- single Rh adatom on a pseudomorphic Rh monolayer on Ir(111): r²SCAN+rVV10 (remark: the program warned about an electronic state; functionals disagree on its spin; the added element's arrangement is assumed) minimum adatom–Rh distance in the ground-state adsorption geometry 2.47 angstrom, height above the topmost atom of the clean surface at the most stable adsorption site 1.88 angstrom, atoms-in-molecules (AIM) charge at the lowest-energy site 0.03 e, adatom spin moment magnitude (Hirshfeld) at the preferred adsorption site 1.32 μB
- single Cu adatom at a densely packed step edge of Rh(100): DFT (PBEsol) d_NN(Rh) at the step foot 2.49 angstrom, q_B at the foot of the step 0.16 e, Hirshfeld local magnetic moment magnitude at the bottom of the step 0.00 μB
- single Rh adatom on a pseudomorphic Rh monolayer on Ru(0001): r²SCAN+rVV10 (remark: the added element's arrangement is assumed) minimum adatom–Rh distance in the ground-state adsorption geometry 2.48 angstrom, height above the topmost atom of the clean surface at the most stable adsorption site 1.91 angstrom, atoms-in-molecules (AIM) charge at the lowest-energy site 0.00 e, adatom spin moment magnitude (Hirshfeld) at the preferred adsorption site 0.89 μB, energy of the hcp hollow relative to the fcc hollow -0.098 eV
- a single Rh adatom on one layer of pseudomorphic Rh on Cu(111): DFT (PBEsol) (remark: the added element's arrangement is assumed) minimum adatom–Rh distance in the ground-state adsorption geometry 2.41 angstrom, height above the topmost atom of the clean surface at the most stable adsorption site 2.06 angstrom, atoms-in-molecules (AIM) charge at the lowest-energy site 0.08 e, adatom spin moment magnitude (Hirshfeld) at the preferred adsorption site 0.00 μB